Calculated properties

vdW-DF-C09 predicts that WReS3Te (space group P21/m) has a density of states within about 0.4 eV of the Fermi level of 0.378 states/eV per atom. GGA-PBE gives Hf2TiNbO8 (space group P2/m) (remark: doubtful) a density of states within about 0.4 eV of the Fermi level of 0.300 states/eV per atom and a spin polarisation near the Fermi level of 32.05 %. DFT-LDA predicts that VO (space group I4/mmm) (+3.6% [110]/[001] shear strain) has a density of states within about 0.4 eV of the Fermi level of 0.799 states/eV per atom, a largest spin moment on one atom of 1.411 μB, an energy relative to the unstrained cell of -2.132 meV/atom and a shear stress of -2.167 GPa. GGA-PBE gives TiMoSe2Te2 (space group Pm) (at 1 GPa) a density of states within about 0.4 eV of the Fermi level of 0.631 states/eV per atom. DFT-LDA predicts that TiCo6Ge6 (space group P6/mmm) has a density of states within about 0.4 eV of the Fermi level of 0.758 states/eV per atom. r2SCAN+rVV10 gives Sn2TeSe (space group Pmc2_1) (at the lattice parameters of Ge2TeSe) a density of states within about 0.4 eV of the Fermi level of 0.099 states/eV per atom. DFT-LDA gives MgCuO2 (space group Cm) a density of states within about 0.4 eV of the Fermi level of 0.302 states/eV per atom, a spin polarisation near the Fermi level of -86.79 % and a largest spin moment on one atom of 0.564 μB. GGA-PBE predicts that FeCoB (space group Amm2) (uniaxial [100] strain of +3%) has a density of states within about 0.4 eV of the Fermi level of 0.874 states/eV per atom, a spin polarisation near the Fermi level of -36.63 %, a largest spin moment on one atom of 2.279 μB, an energy relative to the unstrained cell of 6.222 meV/atom and a uniaxial stress, positive in tension of 7.738 GPa. PW91 gives MnFePtNi5 (space group Amm2) a density of states within about 0.4 eV of the Fermi level of 0.811 states/eV per atom, a spin polarisation near the Fermi level of -19.54 % and a largest spin moment on one atom of 3.280 μB. GGA-PBEsol gives orthorhombic LaTiO3 (ε_biax = +0.75% in the (001) plane) (remark: doubtful: the average over energy may be far from the value at the Fermi level itself, and can even change the other way) a density of states within about 0.4 eV of the Fermi level of 0.433 states/eV per atom. r²SCAN gives Ti3Mo3Co7 (space group R3m) (+1.5% biaxial strain in the (11-20) plane, other dimensions held) a density of states within about 0.4 eV of the Fermi level of 1.327 states/eV per atom, an energy relative to the unstrained cell of 9.348 meV/atom and a mean in-plane stress, positive in tension of 7.620 GPa. SCAN predicts that ZrMn6Al3As3 (space group P-6m2) (+1.5% biaxial strain in the (0001) plane) has a density of states within about 0.4 eV of the Fermi level of 0.391 states/eV per atom, a spin polarisation near the Fermi level of -19.81 % and a largest spin moment on one atom of 2.463 μB.